R-3c LaCuO3(10-14) on P-4m2 AlInP2(112) [zincblende (110)]; r2SCAN+rVV10 with HSE06 band edges (remark: this method failed a lab check: a barrier's change between two metals on one substrate); φBn: 1.24 eV; φBp: 0.943 eV
CaLa5Te8 (I-4); DFT (r2SCAN); work of adhesion Wad on Mg(0001) (r2SCAN): 0.46 J m⁻²
silver indium selenide (110) with a FeNi(100) overlayer; r2SCAN+rVV10 with HSE06 band edges (remark: this method failed a lab check: a barrier's change between two metals on one substrate); φBn: -0.254 eV; φBp: 1.14 eV
Fd-3m ZrMo2(100) on Fm-3m HfB12(100); r2SCAN+rVV10; ideal work of separation (W_sep): 6.00 J m⁻²; minimum atom–atom distance between film and substrate: 2.26 Å; work function of the film minus that of the substrate: -1.09 eV
Bi3Se4(0001)/GaO2H(100) stack; r2SCAN+rVV10; minimum atom–atom distance between film and substrate: 2.96 Å; dipole-induced potential shift at the interface: -0.0670 eV
BaCu2Ge (Pmmn); the RPA on the rivals' mixture (on r2SCAN's orbitals); ΔE_RPA relative to the competing phase mixture: 28 meV per atom
gallium arsenide (110)/LaCuO2(01-12) stack, lattice match 2; r2SCAN+rVV10; ideal work of separation (W_sep): 0.627 J m⁻²; minimum atom–atom distance between film and substrate: 1.91 Å; dipole-induced potential shift at the interface: 1.09 eV
boron phosphate (100)/titanium dioxide (110) [P4_2/mnm] stack; r2SCAN+rVV10; ideal work of separation (W_sep): 0.966 J m⁻²; minimum atom–atom distance between film and substrate: 1.48 Å; dipole-induced potential shift at the interface: 2.41 eV
FeCo3Al2 (P-3m1); DFT (r2SCAN); −ΔE for reaction with Mg(s): 0.00 eV per Mg atom; weight gain in the first step of magnesium uptake: 0.0 %
I-4 Ni3P(110) on P-3m1 Ge2Sb2Te5(0001); r2SCAN+rVV10 (remark: this method failed a lab check: work of separation); ideal work of separation (W_sep): 0.952 J m⁻²
platinum(100)/trititanium aluminide (10-10) stack, lattice match 4; r2SCAN+rVV10; ideal work of separation (W_sep): 6.33 J m⁻²; minimum atom–atom distance between film and substrate: 2.46 Å; work function of the film minus that of the substrate: 2.28 eV
calcium titanate (010) with a platinum(100) overlayer; r2SCAN+rVV10 with HSE06 band edges (remark: this method failed a lab check: a barrier's change between two metals on one substrate); φBn: 1.16 eV; φBp: 2.77 eV
W(110) on HfO2(001) (tetragonal zirconia structure); r2SCAN+rVV10; interface spacing: 1.71 Å
tetrapalladium sulfide (001)/RbHgF3(100) stack; r2SCAN+rVV10; minimum atom–atom distance between film and substrate: 2.09 Å; dipole-induced potential shift at the interface: 0.112 eV
2D heterostructure MoSeTe/Mo0.25W0.75S2; r2SCAN+rVV10 with HSE06 band edges; electron barrier from the bottom layer into the top layer: 0.466 eV
zinc blende GeSi, (110) face; DFT (r2SCAN); E_surf: 1.44 J m⁻²
amorphous Al0.9Ti0.1O1.55 on GaN; DFT (r2SCAN) (remark: a learned potential made the glass); density of the insulating layer: 2.78 g/cm³; insulator's high-frequency relative permittivity ε∞: 2.71
Pm-3m LuPd(110) on I4/mmm Ca4Sb2O(001); r2SCAN+rVV10; minimum atom–atom distance between film and substrate: 2.84 Å; dipole-induced potential shift at the interface: 0.902 eV
calcium hydride chloride (001)/copper indium sulfide (110) stack; r2SCAN+rVV10; ideal work of separation (W_sep): 0.318 J m⁻²; minimum atom–atom distance between film and substrate: 2.76 Å; dipole-induced potential shift at the interface: -0.427 eV
2D heterostructure lanthanum oxyiodide/platinum diselenide; r2SCAN+rVV10 with HSE06 band edges (remark: this method failed a lab check: barrier for holes); hole barrier from the bottom layer into the top layer: 1.18 eV
silver(111)/CaZnF4(112) stack; r2SCAN+rVV10; minimum atom–atom distance between film and substrate: 2.38 Å; dipole-induced potential shift at the interface: -0.323 eV
zinc selenide (110) on a RuAl2(111) substrate, lattice match 3; r2SCAN+rVV10 with HSE06 band edges; hole barrier from the film into the substrate: -1.81 eV; electron barrier from the substrate into the film: -0.0664 eV
cubic copper(I) iodide (110) on a phosphorus pentoxide (100) substrate; r2SCAN+rVV10 with HSE06 band edges; hole barrier from the film into the substrate: 5.36 eV; electron barrier from the substrate into the film: 0.311 eV
Pnnm FeSe2(010) on P3221 SiO2(10-10); r2SCAN+rVV10; minimum atom–atom distance between film and substrate: 1.94 Å
InGaAs2(100) [zincblende (110)] on a cubic cadmium selenide (110) substrate; r2SCAN+rVV10 with HSE06 band edges; hole barrier from the film into the substrate: 0.885 eV; electron barrier from the substrate into the film: 0.0533 eV
Pmmn Cu3Sn(001) on Cmce Bi2TeO6(110); r2SCAN+rVV10; minimum atom–atom distance between film and substrate: 1.94 Å; dipole-induced potential shift at the interface: -0.0122 eV
Pm-3m ZrRu(100) on P-1 HfZrO4(110) [baddeleyite (110)], fit 3; r2SCAN+rVV10; minimum atom–atom distance between film and substrate: 2.18 Å; dipole-induced potential shift at the interface: 1.84 eV
CoLu/a-Al2O3 interface; r2SCAN with HSE06 band edges (remark: a learned potential made the glass; doubtful); φBp: 5.02 eV
aluminum(110)/PdGa(110) stack; r2SCAN+rVV10; ideal work of separation (W_sep): 3.18 J m⁻²; minimum atom–atom distance between film and substrate: 2.43 Å; work function of the film minus that of the substrate: -0.324 eV
Ti3C2Cl2 contact to 1L tin disulfide; r2SCAN+rVV10 with HSE06 band edges (remark: this method failed a lab check: a barrier's change between two contacts, against spectra); φBn: 0.259 eV; φBp: 2.20 eV
YPt3(100)/Sr3Sn2O7(100) stack; r2SCAN+rVV10 (remark: this method failed a lab check: work of separation); ideal work of separation (W_sep): 2.12 J m⁻²
Ba3Ta4O12 (Im-3m); DFT (r2SCAN); magnetic moment per atom: 0.00 μ_B/atom